Calculated properties

Q: What does DFT (r2SCAN) give for Na3BiZn2O6 (space group C2/m)?
A: The atomic volume is 11.6 Å3/atom.

Q: What does DFT (r2SCAN) give for monoclinic NaAuO₂ (space group C2/c)?
A: The atomic volume is 15.2 Å3/atom.

Q: What does r2SCAN+rVV10 give for Sc2CF2 (space group Cmce)?
A: The atomic volume is 13.0 Å3/atom.

Task: estimate the r2SCANh result for monoclinic CaLa₂ZrO₆ (space group P2₁/c).
Answer: atomic volume 14.5 Å3/atom

Q: What does DFT (r2SCAN) give for monoclinic Fe₂AsSe₃ (space group Pm)?
A: The atomic volume is 16.5 Å3/atom.

Q: What does HSEsol give for CsBaPS4 (space group Pnma)?
A: The atomic volume is 28.1 Å3/atom.

Q: What does DFT (r2SCAN) give for triclinic Zn₇In₁₁Sn₇P₂₅ (space group P1)?
A: The atomic volume is 23.9 Å3/atom.

Task: estimate the r2SCAN+U result for Fe3VO6 (space group P-1).
Answer: atomic volume 11.1 Å3/atom